Computed values

[GGA-PBEsol] MnTiF6 (R-3) (remark: without LO-TO splitting): highest zone-center phonon frequency = 595 cm-1
[r²SCAN] cubic BaMoO3, uniaxial ε_[001] = +1%, ε⊥ = 0 (remark: without LO-TO splitting): highest zone-center phonon frequency = 525 cm-1
[GGA-PBEsol] InN2Sc (Pmmn) (remark: without LO-TO splitting): highest zone-center phonon frequency = 567 cm-1
[HSE] Cd4SSe4Zn (Imm2), +1.5% shear deformation between [100] and [010] (remark: without LO-TO splitting): highest zone-center phonon frequency = 271 cm-1
[MACE-MPA-0 (machine-learned potential)] AsCsP2Zn4 (P4/mmm), lattice parameters set to CsCd4P2As values (remark: without LO-TO splitting): highest zone-center phonon frequency = 237 cm-1
[rVV10] Hf3SSe4Te (P3m1), -1% uniaxial strain parallel to [11-20] (remark: without LO-TO splitting): highest zone-center phonon frequency = 284 cm-1
[r²SCAN] KLi5H4At2 (C222) (remark: without LO-TO splitting): highest zone-center phonon frequency = 904 cm-1
[GGA-PBEsol] Al5Ru (P-62m) (remark: without LO-TO splitting): highest zone-center phonon frequency = 397 cm-1
[SevenNet-l3i5 (machine-learned potential)] Cu2Pb3Se2Te3 (R3m) (remark: without LO-TO splitting): highest zone-center phonon frequency = 143 cm-1
[GGA-PBEsol] LaPtSi (I41md) (remark: without LO-TO splitting): highest zone-center phonon frequency = 339 cm-1
[r²SCAN] Ga2S2Se2Sr (Cccm) (remark: without LO-TO splitting): highest zone-center phonon frequency = 378 cm-1
[GGA-PBEsol] HgNa2S4Si (I-42m), -1.5% uniaxial strain parallel to [110] (remark: without LO-TO splitting): highest zone-center phonon frequency = 532 cm-1
[r²SCAN] InPd (P6/mmm) (remark: without LO-TO splitting): highest zone-center phonon frequency = 226 cm-1
[rVV10] Pd5SnSe2 (I4/mmm), +3% biaxial strain in the (001) plane (remark: without LO-TO splitting): highest zone-center phonon frequency = 195 cm-1
[HSE] Ge3SiV8 (P422) (remark: without LO-TO splitting): highest zone-center phonon frequency = 432 cm-1
[PET-MAD-S 1.6 (machine-learned potential)] MgSSeZn (I41md) (remark: without LO-TO splitting): highest zone-center phonon frequency = 289 cm-1
[MACE-MPA-0 (machine-learned potential)] Cd3MgSe3Te (P3m1), lattice parameters set to MgZn3Se3Te values (remark: without LO-TO splitting): highest zone-center phonon frequency = 319 cm-1
[MACE-MPA-0 (machine-learned potential)] Cs2NaLiZn2O4 (Cm) (remark: without LO-TO splitting): highest zone-center phonon frequency = 574 cm-1
[GGA-PBEsol] Hg5S3Te2 (I-4m2), lattice parameters set to Cd5S3Te2 values (remark: without LO-TO splitting): highest zone-center phonon frequency = 257 cm-1
[r²SCAN] Cu2HgGeS2Te2 (Fmm2), +1.6% biaxial strain in the (010) plane, other dimensions held (remark: without LO-TO splitting): highest zone-center phonon frequency = 299 cm-1
[MACE-MPA-0 (machine-learned potential)] L11 CuPt (remark: without LO-TO splitting): highest zone-center phonon frequency = 220 cm-1
[GGA-PBEsol] S3SeTe3Y4 (C2) (remark: without LO-TO splitting): highest zone-center phonon frequency = 316 cm-1
[r²SCAN+D3(BJ)] N2S3O2 (C2/c) (remark: without LO-TO splitting): highest zone-center phonon frequency = 1209 cm-1
[r²SCAN] Pt2Ta (Cmcm) (remark: without LO-TO splitting): highest zone-center phonon frequency = 181 cm-1